DFT results

Q: What does r²SCAN+SOC give for Cs<sub>2</sub>SiAs<sub>2</sub> (space group Ibam)?
A: The n<sub>i</sub> at 900 K is 3.4e+16 per cm³.

Task: estimate the HSE06+SOC result for Tc2P3 (space group C2/m).
Answer: n<sub>i</sub> at 300 K 5.6e+21 per cm³, n<sub>i</sub> at 600 K 5.6e+21 per cm³ and n<sub>i</sub> at 900 K 5.6e+21 per cm³

Q: What does r²SCAN+SOC give for Cd3Te2Se (space group Cc) (remark: The undoped crystal's own electrons and holes change the coefficient by 10 μV/K or more up to 10¹⁸ per cm³ at 900 K, and the second set's often at heavier doping and lower temperature too. Those values hang on the gap, and on giving electrons and holes the same relaxation time. r2SCAN usually makes a gap too narrow. HSE06 gives these bands a gap of 1.23 eV)?
A: The n<sub>i</sub> at 600 K is 2.1e+15 per cm³ and the n<sub>i</sub> at 900 K is 7.7e+16 per cm³.

Q: What does r²SCAN+SOC give for P-AuBr?
A: The n<sub>i</sub> at 900 K is 3.9e+15 per cm³.

Task: estimate the r²SCAN+SOC result for D023 Al<sub>3</sub>Hf (remark: The undoped crystal's own electrons and holes change the coefficient by 10 μV/K or more up to 10²¹ per cm³ at 300 K, up to 10²¹ at 600 K and up to 10²¹ at 900 K, and the second set's often at heavier doping and lower temperature too. Those values, of which some even have their sign reversed, hang on the overlap, and on giving electrons and holes the same relaxation time).
Answer: n<sub>i</sub> at 300 K 4.5e+21 per cm³, n<sub>i</sub> at 600 K 4.5e+21 per cm³ and n<sub>i</sub> at 900 K 4.5e+21 per cm³

Q: What does HSE06+SOC give for Be2GeSiP4 (space group I-4)?
A: The n<sub>i</sub> at 900 K is 3.5e+15 per cm³.

Q: What does HSE06+SOC give for ScSbSe<sub>3</sub> (space group R3m)?
A: The n<sub>i</sub> at 600 K is 3e+15 per cm³ and the n<sub>i</sub> at 900 K is 1.4e+17 per cm³.

Task: estimate the r²SCAN+SOC result for ZnBiAgO<sub>4</sub> (space group Imma) (remark: The undoped crystal's own electrons and holes change the coefficient by 10 μV/K or more up to 10²¹ per cm³ at 300 K, up to 10²¹ at 600 K and up to 10²¹ at 900 K, and the second set's often at heavier doping and lower temperature too. Those values, of which some even have their sign reversed, hang on the overlap, and on giving electrons and holes the same relaxation time. r2SCAN can close a real gap. HSE06 gives these bands a gap of 0.37 eV; The holes are so heavy that they may hop rather than move in bands, which the calculation assumes).
Answer: n<sub>i</sub> at 300 K 1.2e+20 per cm³, n<sub>i</sub> at 600 K 2.4e+20 per cm³ and n<sub>i</sub> at 900 K 3.8e+20 per cm³

Task: estimate the HSE06+SOC result for kesterite SnBeCu<sub>2</sub>Se<sub>4</sub>.
Answer: n<sub>i</sub> at 600 K 5e+14 per cm³ and n<sub>i</sub> at 900 K 5e+16 per cm³

Task: estimate the HSE06+SOC result for Cu<sub>2</sub>YLaO<sub>2</sub>Te<sub>2</sub> (space group P4mm).
Answer: n<sub>i</sub> at 900 K 1.3e+15 per cm³

Task: estimate the r²SCAN+SOC result for Ge<sub>4</sub>As<sub>2</sub>Te<sub>7</sub> (space group R-3m) (remark: The undoped crystal's own electrons and holes change the coefficient by 10 μV/K or more up to 10¹⁸ per cm³ at 300 K, up to 10¹⁹ at 600 K and up to 10²⁰ at 900 K, and the second set's often at heavier doping and lower temperature too. Those values hang on the gap, and on giving electrons and holes the same relaxation time. r2SCAN can close a real gap. HSE06 gives these bands a gap of 0.23 eV).
Answer: n<sub>i</sub> at 300 K 2.4e+18 per cm³, n<sub>i</sub> at 600 K 1.5e+19 per cm³ and n<sub>i</sub> at 900 K 5.3e+19 per cm³

Task: estimate the HSE06+SOC result for Al<sub>2</sub>SrBa<sub>2</sub>As<sub>4</sub> (space group C2/m).
Answer: n<sub>i</sub> at 600 K 3.1e+16 per cm³ and n<sub>i</sub> at 900 K 7.2e+17 per cm³

Q: What does r²SCAN+SOC give for Ba2Ca2BiAsO (space group I4mm) (remark: The undoped crystal's own electrons and holes change the coefficient by 10 μV/K or more up to 10¹⁹ per cm³ at 600 K and up to 10¹⁹ at 900 K, and the second set's often at heavier doping and lower temperature too. Those values hang on the gap, and on giving electrons and holes the same relaxation time. r2SCAN usually makes a gap too narrow. HSE06 gives these bands a gap of 0.39 eV)?
A: The n<sub>i</sub> at 300 K is 4.2e+16 per cm³, the n<sub>i</sub> at 600 K is 1.4e+18 per cm³ and the n<sub>i</sub> at 900 K is 6.6e+18 per cm³.

Task: estimate the r²SCAN+SOC result for Rb<sub>3</sub>Sb<sub>2</sub>Br<sub>9</sub> (space group P-3m1).
Answer: n<sub>i</sub> at 900 K 1.5e+15 per cm³

Task: estimate the HSE06+SOC result for Sr3BiN (space group Pm-3m).
Answer: n<sub>i</sub> at 300 K 6.9e+13 per cm³, n<sub>i</sub> at 600 K 6.2e+16 per cm³ and n<sub>i</sub> at 900 K 8.2e+17 per cm³

Q: What does r²SCAN+SOC give for MgAgAs-type SnAuHo (remark: The undoped crystal's own electrons and holes change the coefficient by 10 μV/K or more up to 10²⁰ per cm³ at 300 K, up to 10²⁰ at 600 K and up to 10²⁰ at 900 K, and the second set's often at heavier doping and lower temperature too. Those values, of which some even have their sign reversed, hang on the overlap, and on giving electrons and holes the same relaxation time. r2SCAN can close a real gap. In the DFT code and without spin-orbit coupling, HSE06 gives these bands a gap of 0.21 eV)?
A: The n<sub>i</sub> at 300 K is 3.4e+19 per cm³, the n<sub>i</sub> at 600 K is 6.8e+19 per cm³ and the n<sub>i</sub> at 900 K is 1.1e+20 per cm³.